Q: What does r2SCAN give for NaTlCrO₃ (space group Pna2₁, #33)?
A: The net spin moment is 0.3 μ_B/atom.

Task: estimate the PBEsol result for KRbMn2F6 (space group Fm-3m) (+2.25% biaxial strain in the (001) plane, other dimensions held).
Answer: net spin moment 0.0 μ_B/atom

Q: What does PBE+U give for V₄Co₃AgO₁₂ (space group C2/m, #12)?
A: The net spin moment is 0.1 μ_B/atom.

Q: What does r2SCAN give for Na₄VTeO₆ (space group P1̄, #2)?
A: The net spin moment is 0.0 μ_B/atom.